According to MACE-MPA-0 (machine-learned potential), monoclinic CrAu4 (C2/m) has a ΔHf of 0.03 eV atom⁻¹. According to rev-vdW-DF2, monoclinic ordered Sc0.75Al0.25N (P2_1/m) (remark: doubtful: it includes the strain energy of another functional's geometry) has a ΔHf of -1.90 eV atom⁻¹. According to optPBE-vdW, trigonal GeP2O6F2 (P-3) (remark: doubtful: it includes the strain energy of another functional's geometry) has a ΔHf of -2.24 eV atom⁻¹. According to optB86b-vdW, TiCuSi (P63/mmc) (remark: doubtful: it includes the strain energy of another functional's geometry) has a ΔHf of -0.49 eV atom⁻¹. According to vdW-DF3-opt2, orthorhombic YPd5Ge2 (Immm) (remark: doubtful: it includes the strain energy of another functional's geometry) has a ΔHf of -0.65 eV atom⁻¹. According to DFT-HSE06, rhombohedral GdCuSTe (R-3m) (remark: doubtful: it includes the strain energy of another functional's geometry) has a ΔHf of -1.32 eV atom⁻¹. At the DFT-HSE06 level, RbSr2BiO5 (Immm) shows a ΔHf of -1.95 eV atom⁻¹. At the DFT (LDA) level, tetragonal YZrN2 (P4/mmm) shows a ΔHf of -2.12 eV atom⁻¹. According to MACE-MPA-0 (machine-learned potential), Zr3TiSb4 (P-6m2) (P-6m2 order with 50% unlike pairs) has a ΔHf of -0.60 eV atom⁻¹. According to DFT-PBEsol, Mn5Pt (Cmmm) has a ΔHf of -0.12 eV atom⁻¹. At the DFT (LDA) level, hexagonal NaAuS (P6_3/mmc) shows a ΔHf of -0.59 eV atom⁻¹. According to OFR2, NbTaV2C4 (C2/m) (remark: doubtful: it includes the strain energy of another functional's geometry) has a ΔHf of -0.62 eV atom⁻¹. At the DFT (LDA) level, tetragonal CrPt2Ni (I-4m2) (remark: doubtful: it includes the strain energy of another functional's geometry) shows a ΔHf of -0.14 eV atom⁻¹. According to DFT-r2SCAN, trigonal VCrN (P-31m) has a ΔHf of -0.66 eV atom⁻¹. According to vdW-DF-cx, tetragonal Sr3HfGeO7 (I4mm) (remark: doubtful: it includes the strain energy of another functional's geometry) has a ΔHf of -3.00 eV atom⁻¹. At the DFT-HSE06 level, monoclinic Ti3HfSSe7 (Cm) (remark: doubtful: it includes the strain energy of another functional's geometry) shows a ΔHf of -1.36 eV atom⁻¹. According to TM, monoclinic TiSn2S4Se2 (C2/m) (remark: doubtful: it includes the strain energy of another functional's geometry) has a ΔHf of -0.75 eV atom⁻¹. At the HSE06+D3(BJ) level, trigonal VSn4S6Se4 (P3m1) shows a ΔHf of -0.60 eV atom⁻¹. At the DFT-PBEsol level, monoclinic Ta2IrNi8 (C2/m) shows a ΔHf of -0.27 eV atom⁻¹. At the vdW-DF-C09 level, hexagonal MoAu7 (P-6m2) (remark: doubtful: it includes the strain energy of another functional's geometry) shows a ΔHf of 0.23 eV atom⁻¹. According to SG4, AgIn3N2Se2 (P-4m2) has a ΔHf of -0.05 eV atom⁻¹. According to DFT-HSE06, hexagonal YCuPb (P6_3/mmc) has a ΔHf of -0.52 eV atom⁻¹. At the DFT-r2SCAN level, Ca2RuRhO6 (C2/m) (remark: doubtful: the cells may be in different spin or electronic states, so their differences needn't come from the stated change) shows a ΔHf of -2.00 eV atom⁻¹. According to DFT-PBEsol, TiSSe (I212121) has a ΔHf of -0.91 eV atom⁻¹.